Calculated properties

At the PBEsol+DMFT level, Fe₃CuPtNi₇ (space group Pmmm) shows a long-time d-shell moment in the paramagnet (maximum over sites) of 2.598 Bohr magnetons and a max. d-shell μ_inst of 2.796 Bohr magnetons. According to PBEsol+DMFT, Co₂ClI₅ (space group Amm2) has a long-time d-shell moment in the paramagnet (maximum over sites) of 0.036 Bohr magnetons and a max. d-shell μ_inst of 1.287 Bohr magnetons. At the PBEsol+DMFT level, TiNi₆Bi (space group P4/mmm) shows a long-time d-shell moment in the paramagnet (maximum over sites) of 0.068 Bohr magnetons, a max. d-shell μ_inst of 1.600 Bohr magnetons and an effective mass enhancement of 1.384. At the PBEsol+DMFT level, MnZr3O8 (space group R-3m) (on the lattice of MnRh3O8) shows a long-time d-shell moment in the paramagnet (maximum over sites) of 2.937 Bohr magnetons and a max. d-shell μ_inst of 3.144 Bohr magnetons. At the PBEsol+DMFT level, AlB2-type manganese diboride (applied [1-100]–[0001] shear of +1.12%) shows a long-time d-shell moment in the paramagnet (maximum over sites) of 1.802 Bohr magnetons and a max. d-shell μ_inst of 2.493 Bohr magnetons. According to PBEsol+DMFT, LN-type zinc metatitanate has a long-time d-shell moment in the paramagnet (maximum over sites) of 0.017 Bohr magnetons and a max. d-shell μ_inst of 1.169 Bohr magnetons. According to PBEsol+DMFT, Mn₂Fe₃Zn₃ (space group Pmmm) has a long-time d-shell moment in the paramagnet (maximum over sites) of 3.154 Bohr magnetons and a max. d-shell μ_inst of 3.377 Bohr magnetons. At the PBEsol+DMFT level, MnCuZn₆ (space group P4/mmm) (under biaxial strain of +1% in the (001) plane) shows a long-time d-shell moment in the paramagnet (maximum over sites) of 2.686 Bohr magnetons and a max. d-shell μ_inst of 2.971 Bohr magnetons.